Calculated properties

We ran PBEsol on a (001) film of CeTeCl (about 8 Å thick) and found that its DOS near E_F (about ±0.2 eV) is 2.599 states/eV per atom, its spin polarization near the Fermi level is 99.76 % and its highest spin moment of any atom is 0.989 Bohr magnetons.